Simulation summary

At the r2SCAN level, diffusion of the pair of substitutional Sb and a vacancy on Si sites along the (211) twin boundary in C11b MoSi2 (remark: not checked against measurements) shows a defect segregation energy with respect to bulk MoSi2 (negative = bound) of -1.50 eV.